Computed values

Q: What does HSE give for InSb2Se3 (C2/m)?
A: The volume is 30.5 Å³/atom.

Q: What does r²SCAN give for PbMg2O4 (Imma)?
A: The crystal density is 6.16 g/cc and the energy of cohesion is 4.61 eV/atom.

Task: estimate the r²SCAN+rVV10 result for Ga2TeSe (P-6m2).
Answer: magnetic moment 0.00 μB per atom

Task: estimate the r²SCAN result for Lu2CdO4 (Fd-3m).
Answer: K_0 138 GPa

Q: What does HSE give for SiTeS (C2/m)?
A: The calculated bandgap energy is 1.87 eV.

Q: What does r²SCAN give for TiMo2B2 (P4/mbm)?
A: The r2SCAN λ⟨ω²⟩ with spin-orbit correction where applied is 286 meV² and the electron-phonon-coupling-weighted log-average phonon energy is 33.0 meV.

Task: estimate the r²SCAN result for Be2TeS (I-42d).
Answer: ΔH_f -0.77 eV/atom

Task: estimate the r²SCAN result for Fe5SiB2(211) (I4/mcm).
Answer: surface formation energy 2.46 J m-2